| Crystal | System | Functional | Remark | Quadrupole coupling C_Q of ¹⁷O [MHz] | Field-gradient asymmetry η |
|---|---|---|---|---|---|
| low-density non-crystalline InGaZnO<sub>4</sub> (mass density 5.24 g/cm³) | O atom (bonded to 1 In, 1 Ga and 1 Zn; 3.14 Å from the defect) at interstitial H (charge +1; as a hydroxyl; nearest metals Ga at 2.4 Å, In at 2.6 Å, Zn at 3.2 Å, Zn at 3.4 Å and Ga at 3.8 Å) | DFT-r2SCAN | such values missed their lab check; a learned potential made the glass; the structure isn't a minimum in HSE06 | 4.05 | 0.07 |